r²SCAN predicts that an O atom (bonded to 1 In, 1 Ga and 2 Zn; 3.70 Å from the defect) at interstitial H (charge -1; as H on metal; nearest metals Zn at 1.7 Å, In at 1.9 Å, Zn at 2.4 Å, In at 3.1 Å and Ga at 3.5 Å) in amorphous InGaZnO4 (remark: not checked against measurements; a learned potential made the glass; usually not the lowest form at this charge; without the cell's charged background, about 0.2 eV higher per unit of positive charge; with the core hole its sign may differ) has an initial-state O 1s core-level shift (CLS) from the mean O binding energy in the defect-free film of 0.21 eV and an initial-state oxygen 1s core-electron binding energy minus that of the same atom without the defect of -0.16 eV.

r2SCAN on r2SCAN+rVV10 geometries predicts that a C atom (in C8H11O2Si; bonded to H and 2 C; one of 5 alike) of the adsorbed product of the step O-H* + SiPh(OMe)3 → O-SiPh(OMe)2* + MeOH on amorphous SiO2 surface with OH at an areal density of 4.1 nm⁻² (at a coverage of 0.69/nm²) (remark: one small patch, and a learned potential made the glass; the surface is metastable, as it has a lower form; the product may have lower forms) has a net Bader charge of the carbon atom in the ground state of -0.02 e, a net Bader charge of the core-ionized carbon atom, core-hole charge included of -1.23 e, a change in adsorbate Bader electron population from the ground state to the core-hole state (overestimates electron transfer) of 0.06 and a CLS_max − CLS_min for C 1s over like atoms (initial state) of 0.30 eV.

rev-vdW-DF2 gives H2O* dissociation to OH* + H* at the (10-15) surface of ruthenium (remark: this method missed its lab check) an energy barrier for the surface reaction from the adsorbed initial state of 0.50 eV and an ETS − E(gas-phase reactant) of -0.34 eV.

r2SCAN+rVV10 gives SiMe3(NMe2) adsorbed on bare monoclinic HfO2(001) (molecular adsorption, coverage 0.95 nm⁻²) (remark: the surface is metastable, as it has a lower form; a bond of the surface opens) a net Bader charge of the adsorbate of 0.07 e and a vacuum-level change caused by the adsorbate of -1.17 eV.

DD-PBE0 gives O at an interstitial site in amorphous In-Ga-Zn oxide (In:Ga:Zn = 2:1:2 at. ratio) (peroxide when q = 0, with d(O–Zn) = 1.94, 1.95 Å for one O, d(O–Ga) = 1.90 Å and d(O–Zn) = 2.10 Å for the other) (remark: a learned potential made the glass; not checked against measurements, and a related check on crystals missed; one site in one model) a (2-/0) charge transition level below the CBM of 1.02 eV and a (2-/0) charge transition level above the VBM of 2.08 eV.